Simulation summary

a-InGaZnO₄ obtained at a quenching rate of 270 K ps⁻¹, O atom (bonded to 1 In, 1 Ga and 2 Zn; to 2 In and 2 Zn without the defect; 3.44 Å from the defect) at interstitial H (charge +1; as a hydroxyl; nearest metals Zn at 2.3 Å, In at 2.6 Å, Ga at 2.6 Å, Zn at 2.7 Å and In at 3.0 Å)
functional: r²SCAN
remark: not checked against measurements; a learned potential made the glass; without the cell's charged background, about 0.2 eV higher per unit of positive charge; with the core hole its sign may differ
initial-state oxygen 1s core-electron binding energy minus its mean value in the film without defects: 0.41 eV
initial-state oxygen 1s core-electron binding energy minus that of the same atom without the defect: 0.68 eV